Simulation summary

Within DFT-r2SCAN, the (010) surface of FeCo3Ge (space group Cmcm) (14.1 Å film) is found to have a mean density of states in a window of roughly ±0.2 eV centred on EF of 0.690 states/eV per atom, a spin polarization P close to the Fermi level of -40.51 % and a highest spin moment of any atom of 3.014 Bohr magnetons. Within rev-vdW-DF2, tin ditelluride (11-20) (space group P-3m1, no. 164) (10.7 Å thick film) is found to have a mean density of states in a window of roughly ±0.2 eV centred on EF of 0.728 states/eV per atom. A (100) slab of Ag3Sn (~9 Å slab cut parallel to the {11-20} planes of the hexagonal parent structure) was studied in N12 (remark: doubtful), where its mean density of states in a window of roughly ±0.2 eV centred on EF equals 0.457 states/eV per atom. Within rev-vdW-DF2, a (110) film of W5As4 (about 14 Å thick, with Bi for the outermost As) is found to have a mean density of states in a window of roughly ±0.2 eV centred on EF of 0.561 states/eV per atom. Cd2Th (11-20) (space group P6/mmm, no. 191) (7.5 Å thick film) was studied in BEEF-vdW (remark: doubtful), where its mean density of states in a window of roughly ±0.2 eV centred on EF equals 1.182 states/eV per atom. ordered Hf0.5Zr2.5In2 (110) (space group P4/mmm, no. 123) (8.8 Å thick film) was studied in WC, where its mean density of states in a window of roughly ±0.2 eV centred on EF equals 1.135 states/eV per atom. Within DFT-PBEsol, Ti2Co3Al (space group Cmmm) is found to have a mean density of states in a window of roughly ±0.2 eV centred on EF of 0.708 states/eV per atom, a spin polarization P close to the Fermi level of 25.74 %, a Hill-averaged shear modulus GH of 86.58 GPa, an isotropic Young's modulus in the Voigt–Reuss–Hill (VRH) scheme of 224.6 GPa, a highest spin moment of any atom of 0.671 Bohr magnetons and a polycrystalline Poisson's ratio ν (Hill average) of 0.297. MgSn5 (space group P-62m) was studied in DFT-HSE06, where its mean density of states in a window of roughly ±0.2 eV centred on EF equals 0.458 states/eV per atom. The (10-10) surface of FeCo3Ni3 (space group P63/m) (11.3 Å film) was studied in DFT-PBEsol, where its mean density of states in a window of roughly ±0.2 eV centred on EF equals 0.940 states/eV per atom, its spin polarization P close to the Fermi level equals -64.58 % and its highest spin moment of any atom equals 2.675 Bohr magnetons. Within DFT-PBEsol, a (001) slab of In2PdSc (roughly 11 angstroms thick, using the ordered phase's crystallographic axes) is found to have a mean density of states in a window of roughly ±0.2 eV centred on EF of 0.611 states/eV per atom. Within HISS, ordered PdGe0.5Si0.5 (110) (space group P4mm, no. 99) (4.8 Å thick film) is found to have a mean density of states in a window of roughly ±0.2 eV centred on EF of 0.118 states/eV per atom. SbSe (space group C2/m, no. 12) was studied in rev-vdW-DF2, where its mean density of states in a window of roughly ±0.2 eV centred on EF equals 0.143 states/eV per atom. A sheet of Hf2TiSe6 (space group P-31m) (4 layers) was studied in DFT (LDA), where its mean density of states in a window of roughly ±0.2 eV centred on EF equals 0.164 states/eV per atom. The (110) surface of Mg3HfPd4 (space group P4/mmm) (4.6 Å film) was studied in DFT-PBEsol, where its mean density of states in a window of roughly ±0.2 eV centred on EF equals 0.516 states/eV per atom. Pd4Pt5Rh (110) (space group P4/mmm, no. 123) (5.8 Å thick film) was studied in DFT-PBEsol, where its mean density of states in a window of roughly ±0.2 eV centred on EF equals 1.867 states/eV per atom. Au2Sn2Sr (010) (space group P21/m, no. 11) (4.6 Å thick film) was studied in DFT-r2SCAN, where its mean density of states in a window of roughly ±0.2 eV centred on EF equals 0.456 states/eV per atom.